r²SCAN gives CaGaSi in P-6m2 (metal: Ca) a reductive stability limit versus calcium metal of 0.57 V, a Q_red (first step, Ca uptake) of 97 mAh/g, an upper limit of the electrochemical stability window vs. Ca of 0.65 V and a Ca capacity of the first oxidation step of 97 mAh/g.